An O vacancy holding one H (charge 0; as H on metal; the missing O was bonded to 2 In and 1 Ga; nearest metals Ga at 1.7 Å, In at 1.9 Å, Ga at 3.3 Å, In at 3.4 Å and Zn at 3.7 Å) in InGaZnO4 (amorphous, low density, 4.75 g/cm³) was studied in r²SCAN (remark: not checked against measurements; a learned potential made the glass; this form is never the stable one in HSE06), where its standard deviation of the whole ESR pattern from In, Ga and H hyperfine splittings equals 668.8 mT, its standard deviation of the whole ESR pattern from In, Ga and H hyperfine splittings (without the nucleus that adds most) equals 27.9 mT and its participation ratio of the spin (as a share of a cell of about 170 atoms) equals 0.020.